HSE06 predicts that barium magnesium iridium germanide (Ba₂MgIr₄Ge₄) (Cmcm) (r2SCAN structure, axes b < a < c) has a ballistic conductance per area (across the (001) plane) of 0.268 ×10¹⁵ S/m², a ballistic conductance per area (across the (100) plane) of 0.261 ×10¹⁵ S/m², a ballistic conductance per area (across the (010) plane) of 0.0845 ×10¹⁵ S/m², a ballistic conductance per area (across the (110) plane) of 0.157 ×10¹⁵ S/m², a ballistic conductance per area (across the (101) plane) of 0.268 ×10¹⁵ S/m² and a ballistic conductance per area (across the (011) plane) of 0.159 ×10¹⁵ S/m².